First-principles data

| crystal | system | functional | remark | Fermi-level-independent charge state in the band gap of amorphous InGaZnO4 [e] |
|---|---|---|---|---|
| lanthanum on the aluminum site near the interface of a-Al2O3 on a-InGaZnO4 | distance from interface 1 into the amorphous Al2O3: 1.1 Å | HSE | one site in one model; shallow levels aren't counted; includes a wider rearrangement of the stack | 0.00 |